Simulation summary

TaTi2S2Se4 (space group Cm) by rVV10 => compression modulus 40 GPa
PdPtSi2 (space group Pmc21) by hybrid DFT (HSE06) => compression modulus 181 GPa
Ti3S5Te (space group P31m) by r2SCAN+D3(BJ) => compression modulus 36 GPa
Pb7S2Se2Te3 (space group R-3m) by MACE-MPA-0 (machine-learned potential) => compression modulus 42 GPa
TlRbLi2Te2 (space group P4mm), on the lattice of CsRbLi2Te2 by DFT (r2SCAN) => compression modulus 10 GPa
SrMnNiGa2 (space group C2) by PET-OMat-S (machine-learned potential) => compression modulus 47 GPa
AgAuZnSiTe4 (space group I-4) by PET-MAD-S 1.6 (machine-learned potential) => compression modulus 50 GPa
MnCu3Zn4 (space group P4/mmm) by MACE-MPA-0 (machine-learned potential) => compression modulus 104 GPa
AgMnSnSe4 (space group Imma) by DFT (r2SCAN) (remark: doubtful) => compression modulus 60 GPa
RbRhS2 (space group R3m) by DFT (r2SCAN) => compression modulus 71 GPa
CoPdSi2 (space group P4mm) by MACE-MPA-0 (machine-learned potential) => compression modulus 154 GPa
FeCo2PdNi4 (space group P-4m2) by SevenNet-l3i5 (machine-learned potential) => compression modulus 205 GPa
Sr2Pd2Ag (space group P4/mbm) by DFT-PBEsol => compression modulus 55 GPa
Ti5TaCo6 (space group Cmmm) by EAM (force field) => compression modulus 136 GPa
BeCdHgTe3 (space group Cm) by PET-MAD-S 1.6 (machine-learned potential) => compression modulus 43 GPa
Cu2InO4 (space group I41/a) by MACE-MPA-0 (machine-learned potential) => compression modulus 136 GPa
Ir7Zn (space group Fm-3m) by DFT (r2SCAN) => compression modulus 340 GPa
Y2HgAl (space group P4/mmm) by DFT (r2SCAN) => compression modulus 69 GPa
PdAuAgSn2 (space group P3m1) by hybrid DFT (HSE06) => compression modulus 89 GPa
NbZrW2C4 (space group P-1) by MACE-MPA-0 (machine-learned potential) => compression modulus 352 GPa
WNi3 (space group P63/mmc) by PET-OMat-S (machine-learned potential) => compression modulus 242 GPa
Sc2CuC2 (space group C2/m) by PET-OMat-S (machine-learned potential) (remark: doubtful: it relaxed to a cell whose proportions differ from the given one's by over 8%) => compression modulus 102 GPa
Mo4Co2NiPt (space group Pmm2) by DFT-PBEsol => compression modulus 284 GPa
Zn3CdHg2S6 (space group P1) by MACE-MPA-0 (machine-learned potential) => compression modulus 59 GPa